Computed values

Q: What does r2SCAN-D4//ωB97X-D3(BJ) give for the gas-phase dissociative electron attachment e⁻ + SnMe3(NEt2) → SnMe3⁻ + NEt2 (remark: not checked against measurements)?
A: The thermodynamic threshold energy at 0 K is 0.87 eV.